Simulation summary

* vacuum-separated HfO2 (001) slab containing 4 cation planes and constructed from the tetragonal structure (space group P42/nmc), 2 oxygen per 25 Å² of each face exchanged for 2 fluorine apiece, indices for lattice parameters 3.6, 3.6 and 5.2 Å: r²SCAN+rVV10 (remark: not checked against measurements; the film left that phase as it relaxed, and what it became depends on the search; the k-mesh can miss a band edge) ionisation energy (mean of both faces) 8.61 eV, depth of the conduction band minimum below the vacuum level, averaged over both faces 3.29 eV, calculated E_gap (counting any surface states) 5.32 eV
* freestanding ZrO2 membrane with (111) faces and 2 cation layers, derived from the monoclinic P21/c polymorph, nothing adsorbed on either face: HSE06 on r²SCAN+rVV10 geometries (remark: this method missed its lab check; the k-mesh can miss a band edge) ionisation energy I from bulk E_v (mean of top and bottom faces) 7.90 eV